DFT results

With r²SCAN, we obtain for BeZnSe₂ in Pca2₁ a calculated electronic band gap of 3.14 eV. Calculations on Cu2V4O9 in C2/c with r²SCAN+U yield a ΔE_f of -2.04 eV/atom. With r²SCAN, we obtain for the (100) surface of InAlBr4 in Pnna a surface energy of 0.06 J/m2. Calculations on the (0001) surface of Co3Ni5 in P-6m2 (slab: large) with r²SCAN yield an energy of adsorption of H₂O (r²SCAN meta-GGA) of -0.53 eV, an energy of adsorption of NH₃ (r²SCAN meta-GGA) of -0.93 eV and a r2SCAN adsorption energy difference (H₂O minus NH₃) of 0.40 eV. Calculations on Pd₃As₄P₂(010) in Pca2₁ with RPBE yield a H adsorption energy (RPBE) of -0.13 eV. Calculations on vanadium(V) oxide in Pnma with r²SCAN yield a ΔE_f of -2.45 eV/atom. Measurements on V2O5 (Pmmn) find a formation enthalpy of -373 kcal/mol, or -2.31 eV/atom (298 K). With r²SCAN, we obtain for Co₂FeCr in Ama2 a shear modulus of elasticity of 91 GPa and a modulus of elasticity in tension of 227 GPa. Calculations on CaSmHf3N5 in R3m with r²SCAN yield a bulk elastic modulus of 205 GPa. Calculations on CuMgSO₄F in P1̄ with r²SCAN yield a ΔE_f of -1.90 eV/atom. Calculations on MoTiN₂(121) in Imm2 with r²SCAN yield a surface energy of 3.02 J/m2. With r²SCAN+rVV10, we obtain for AuPt₂Bi₂Te₄ in P3̄m1 a net magnetic moment μ of 0.00 μ_B/atom. Calculations on In3Ga2As5 in R3m with HSE yield a calculated electronic band gap of 0.41 eV. Calculations on Pt₇YK in R3̄m with r²SCAN yield a mean atomic volume of 18.5 Å³/atom. With r²SCAN, we obtain for VLi₂S₂ in P3̄m1 a bulk elastic modulus of 63 GPa. With r²SCAN, we obtain for barium hexaselenohypodiphosphate in P2₁/c a bulk elastic modulus of 25 GPa. With r²SCAN, we obtain for Hf4TaN5 in I4/mmm a ρ_calc of 14.09 g cm⁻³, an E_hull (compound itself excluded from the hull) of 104 meV atom⁻¹, a cohesive energy of the solid of 7.48 eV/atom and a D(E_F) of 0.30 per eV per atom. Calculations on NbCuTlRbOTe₃ in P2₁/c with r²SCAN yield a ΔE_f of -0.96 eV/atom. Calculations on BiSeS in Cmc2₁ with HSE yield a calculated direct gap E_g^dir of 1.48 eV. With r²SCAN+rVV10, we obtain for Nd₂(C₂H₁₀N₂)(SO₄)₄(011̄) in P1̄ (remark: 4f levels left out) an electron affinity (semilocal DFT) of 1.65 eV and an ionization potential (semilocal DFT) of 8.04 eV. Calculations on InNb3O6 in P-62m with r²SCAN yield a net magnetic moment μ of 0.00 μ_B/atom. Calculations on tristrontium tungstate in R3̄ with r²SCAN yield an electronic contribution to the dielectric constant from r2SCAN of 3.62. With r²SCAN+DMFT at 600 K, paramagnetic, we obtain for vanadium(II) phosphate in P2₁/c (double counting: following, kelvin: 600) a DMFT bandgap E_g in the PM phase of 4.1 eV, a maximum persistent local magnetic moment along one axis in the paramagnetic state (DMFT) of 2.95 μB and a largest DMFT instantaneous local moment m_inst along the spin quantisation axis of 3.01 μB. With r²SCAN+rVV10, we obtain for Be₃HgSe₄ in I4̄2m an E_b (hydrogenic donor) of 37.0 meV, an effective donor Bohr radius a_D of 18.8 angstrom and a static dielectric constant for point-charge screening of 10.2. With r²SCAN+U, we obtain for CrGa₃O₆ in P4̄m2 a bulk elastic modulus of 185 GPa. With the study of a defect (r²SCAN, against HSE06's band edges), we obtain for a substitutional Si impurity at the Ga site in AlGaIn₂As₄ in I4̄ an E_form (mid-gap Fermi level, growth conditions favoring the defect) of 0.11 eV. With HSE, we obtain for 15R-zinc sulphide a calculated direct gap E_g^dir of 3.43 eV. When ZnS (β, zincblende, F-43m) is measured, the band gap is 3.84 eV. Calculations on Ir₂Ru₃V(110) in P1 with r²SCAN yield a surface energy of 3.01 J/m2. Calculations on Ca₂BaH₆(112̄2) in P6̄2m with r²SCAN yield a surface energy of 0.38 J/m2. With r²SCAN, we obtain for the (001) surface of Ni2Ge in P4/nmm (remark: on (001), next to Ni) an E_a(H₂O(g) dissociative adsorption, r2SCAN) of 0.95 eV, an E_a(H₂O* dissociation, r2SCAN) of 1.48 eV, a r2SCAN transition-state energy for H₂O dissociation of 0.95 eV and a final-state energy for H₂O dissociation onto adjacent sites (r2SCAN) of 0.59 eV. Calculations on IrPrTe(210) in F4̄3m with r²SCAN+rVV10 yield a surface energy of 1.13 J/m2. With r²SCAN+rVV10, we obtain for InBiBa₂S₅ in Cmc2₁ a ΔE_f of -1.52 eV/atom. Calculations on Sn5Se4 in P21/c with r²SCAN+rVV10 yield a net magnetic moment μ of 0.00 μ_B/atom.